Computed values

Zn4SeS3 in P-43m, No. 215 by r²SCAN+rVV10 -> largest eigenvalue of κ_lat (r2SCAN, phonon BTE, T = 300 K) 21.72 W m-1 K-1, increase in lattice thermal conductivity on isotopic purification at 300 K (dispersion-corrected r2SCAN) 6.3 %
WBa2O5 in Pnma, No. 62 by r²SCAN -> largest eigenvalue of κ_lat (r2SCAN, phonon BTE, T = 300 K) 2.27 W m-1 K-1
chalcopyrite GaCuSe2, temperature: 300 by r²SCAN -> largest eigenvalue of κ_lat (r2SCAN, phonon BTE, T = 300 K) 8.70 W m-1 K-1, isotopically pure average lattice thermal conductivity at 300 K (r2SCAN, BTE) 8.32 W m-1 K-1, relative weight of four-phonon processes in the scattering of heat-conducting phonons at 300 K (r2SCAN Boltzmann transport) 15.8 %, phonon mean free path at 50% cumulative lattice thermal conductivity at 300 K (BTE, r2SCAN) 287.4 nm, lattice thermal conductivity along the a axis at 300 K from the Boltzmann transport equation with r2SCAN 8.02 W m-1 K-1, lattice thermal conductivity along the b axis at 300 K (BTE, r2SCAN) 8.02 W m-1 K-1
zincblende GaAs by r²SCAN+rVV10 -> largest eigenvalue of κ_lat (r2SCAN, phonon BTE, T = 300 K) 45.97 W m-1 K-1